Formula & Space group & Case & Functional & Remark & Isotropic component of the silver-107 hyperfine tensor [MHz] & Silver-107 anisotropic hyperfine interaction parameter b (with A∥ = a + 2b) [MHz] \\
\hline
wurtzite ZnO & P63mc & Ag on Zn's site next to N on O's site, charge +3, spin 1/2, about Cs symmetry, nucleus: Ag with 2 O at 2.00 Å and 1 N at 2.04 Å, part of the defect, 2.04 Å from the atom with the most spin & DD-PBE0 on HSE06 geometries & transition-metal guests' couplings missed their lab check; the orbital term is left out, and may be large & -6.91 & 5.76 \\